Computed values

Crystal & Symmetry & System & Functional & Result \\
\hline
YRuGa$_5$ intermetallic & P4/mmm & $\mathrm{Ag_{Ru}}$ defect, substitution level 1/4 & HSEsol & DOS near E$_F$ (about ±0.4 eV) 0.247 states/eV per atom \\
Ti$_3$Ru$_2$Sn$_3$ intermetallic & P-62m & neutral $\mathrm{Sn_{Ru}}$ defect, 24 atoms per supercell, pure elements as reference & PET-OMat-S (machine-learned potential) & E$_{form}$ 1.3 eV \\